Simulation summary

Formula & System & Functional & Remark & ¹⁷O quadrupole coupling constant (C_Q) [MHz] & Quadrupolar asymmetry parameter η$_Q$ \\
\hline
a-InGaZnO$_4$ obtained at a quenching rate of 270 K ps⁻¹ & O atom (neighbours Ga at 1.85 Å (which has 4 O), Ga at 1.96 Å (4 O), Zn at 2.00 Å (4 O); 2.29 Å from the defect) at an O vacancy (charge +2; the missing O was bonded to 1 In, 1 Ga and 1 Zn; nearest metals In at 1.9 Å, Zn at 2.0 Å, Ga at 2.5 Å, Ga at 3.1 Å and Ga at 3.3 Å) & HSE06 on r2SCAN geometries & such values missed their lab check; a learned potential made the glass & 3.51 & 0.78 \\